Computed values

[GGA-PBEsol] CoCu7 in I4/mmm, neutral Cu vacancy (site 1 of 3), 32-atom cell, Cu-rich: energy of formation = 1.3 eV
[MACE-MPA-0 (machine-learned potential)] FePd9Ag2 in P4/mmm, neutral palladium-site vacancy (site 2 of 4), 24-atom host supercell, chemical potentials taken from the elemental phases: energy of formation = 1.1 eV
[HSE] ordered Ba0.5Sr0.5Zn in P4/mmm, neutral strontium-on-barium antisite, 32-atom host supercell, chemical potentials taken from the elemental phases (remark: doubtful: it includes the strain energy of another functional's geometry): energy of formation = 0.0 eV
[HSE] ordered Cu3In0.5Ga0.5 in P-6m2, neutral copper-site vacancy (site 2 of 2), 24-atom host supercell, chemical potentials taken from the elemental phases (remark: doubtful: it includes the strain energy of another functional's geometry): energy of formation = 0.6 eV
[PET-OMAD-S (machine-learned potential)] Ba5Pd2Bi in Fmmm, neutral native palladium interstitial, 32-atom host supercell, chemical potentials taken from the elemental phases: energy of formation = 0.0 eV
[BEEF-vdW] Sc4PdZnAl2 in R-3m, neutral zinc-site vacancy, 32-atom host supercell, chemical potentials taken from the elemental phases (remark: doubtful: it includes the strain energy of another functional's geometry): energy of formation = 1.7 eV
[r2SCAN+SOC] SrAgIn2 in Cmcm, neutral silver-on-indium antisite, 32-atom host supercell, chemical potentials taken from the elemental phases (remark: doubtful: it includes the strain energy of another functional's geometry): energy of formation = 0.6 eV
[HSE] CaCuZnAl in R3m, neutral aluminum-site vacancy, 32-atom host supercell, chemical potentials taken from the elemental phases (remark: doubtful: it includes the strain energy of another functional's geometry): energy of formation = 1.6 eV
[GGA-PBEsol] CrCuAl in P4/nmm, neutral Cu vacancy, 24-atom cell, from the pure elements: energy of formation = 0.9 eV
[GAM] Cu2O3 in Cmmm, neutral native copper interstitial, 30-atom supercell, Cu-rich conditions (remark: doubtful: it includes the strain energy of another functional's geometry): energy of formation = 1.2 eV
[GGA-PBEsol] Y6RhZn in C2/m, neutral Zn vacancy, 32-atom cell, from the pure elements: energy of formation = 0.7 eV
[r2SCAN+D3(BJ)] Sb3AsTe3 in C2/m, neutral tellurium-site vacancy (site 1 of 3), 42-atom host supercell, chemical potentials taken from the elemental phases (remark: doubtful: it includes the strain energy of another functional's geometry): energy of formation = 1.8 eV
[mBEEF] Ti5Al2N3 in R-3m, neutral Al-on-Ti antisite (site 2 of 3), 40-atom cell, from the pure elements (remark: doubtful: it includes the strain energy of another functional's geometry): energy of formation = 1.9 eV
[r²SCAN] Ti2TaAl9 in Fmmm, neutral hydrogen interstitial, 36-atom host supercell, chemical potentials taken from the elemental phases: energy of formation = 0.2 eV
[BEEF-vdW] Nb4B2SnS in P-6m2, neutral S vacancy, 32-atom cell, from the pure elements (remark: doubtful: it includes the strain energy of another functional's geometry): energy of formation = 3.6 eV
[HSE] ordered InP0.5Sb0.5 in P1, neutral antimony-on-indium antisite (site 2 of 4), 32-atom host supercell, chemical potentials taken from the elemental phases (remark: doubtful: it includes the strain energy of another functional's geometry): energy of formation = 2.0 eV
[DFT-LDA] La2Ni4GaSi3 in P-4m2, neutral Ga-on-Ni antisite (site 2 of 3), 30-atom cell, from the pure elements (remark: doubtful: it includes the strain energy of another functional's geometry): energy of formation = 0.1 eV
[r²SCAN] VZn2Ga in P4/mmm, neutral gallium-site vacancy, 32-atom host supercell, chemical potentials taken from the elemental phases: energy of formation = 2.0 eV
[PET-MAD-S 1.6 (machine-learned potential)] Sr5Pd2Ag in Fmmm, neutral strontium-site vacancy (3-fold site), 32-atom host supercell, chemical potentials taken from the elemental phases: energy of formation = 1.3 eV
[GGA-PBEsol] Sc5Ti3N8 in R-3m, neutral titanium-on-scandium antisite (site 3 of 3), 32-atom host supercell, chemical potentials taken from the elemental phases: energy of formation = 0.6 eV
[DFT-LDA] MgCd3S3Te in Cm, neutral Cd vacancy (site 5 of 6), 32-atom cell, from the pure elements (remark: doubtful: it includes the strain energy of another functional's geometry): energy of formation = 3.4 eV
[GGA-PBEsol] ScIn in P4/mmm, neutral Sc vacancy, 32-atom cell, Sc-rich: energy of formation = 1.5 eV
[HSE] MoCo6Al in P-6m2, neutral Mo-on-Co antisite (site 2 of 2), 24-atom cell, from the pure elements (remark: doubtful: it includes the strain energy of another functional's geometry): energy of formation = 0.9 eV
[GGA-PBEsol] Cs2TeCl4I2 in I4/mmm, neutral Te vacancy, 36-atom cell, from the pure elements: energy of formation = 4.7 eV